r²SCAN predicts that an In atom (bonded to 5 O; 3.73 Å from the defect) at interstitial H (charge -1; as H on metal; nearest metals Ga at 1.6 Å, In at 2.6 Å, Zn at 2.7 Å, In at 3.4 Å and Ga at 3.6 Å) in InGaZnO$_{4}$ in a low-density amorphous state at 4.75 g/cm³ (remark: not checked against measurements; a learned potential made the glass; usually not the lowest form at this charge; without the cell's charged background, about 0.2 eV higher per unit of positive charge; with the core hole its sign may differ) has an initial-state ΔBE(In 1s) vs. the In mean in the defect-free film of 0.12 eV and a ΔE$_{B}$(In 1s, initial state) with respect to the same site in the defect-free cell of -0.18 eV.